Calculated properties

crystal, space group, system, functional, remark, result
orthorhombic Fe3O4, "Cmcm, No. 63", "C replacing O (site 2 of 3), 1/24 substitution", HISS, -, net magnetic moment of the simulation cell (spin only) 6 μB; maximum atom-resolved spin moment 4.183 μB
BaCo2F6, P-31m, -, SOGGA, doubtful, calculated maximum gap around the Fermi energy 1.107 eV
Ca2CoCuN2, Pmmm, "Ir substituting for Co, 1 in 4", optPBE-vdW, doubtful: it includes the strain energy of another functional's geometry, substitution energy 0.01 eV
hexagonal CuTi5Sb3, "P63/mcm, No. 193", "As replacing Sb, 1/12 substitution", HSE06, -, substitution energy -0.67 eV